{"compound": "HoMn2Si2", "space_group": "I4/mmm, #139", "method": "DFT-PBEsol", "a [angstrom]": 3.846, "lattice parameter c [angstrom]": 10.14, "ρ_calc [g/cm³]": 7.327, "⟨dNN⟩ [angstrom]": 2.461, "minimum nearest-neighbour distance [angstrom]": 2.332, "lab value": "a = 3.909, c = 10.424 Å (ThCr2Si2 type, powder, X-ray diffraction)"}
{"compound": "alpha-Zn3V2O8", "system": "Zn-site Hg (site 2 of 2), 1 of 6 replaced", "method": "DFT-HSE06", "a [angstrom]": 6.278, "length of lattice vector b [angstrom]": 11.78, "lattice parameter c [angstrom]": 8.252, "mean distance between the dopant and its 6 nearest neighbours [angstrom]": 2.315, "relative change in volume per atom [%]": 4.887}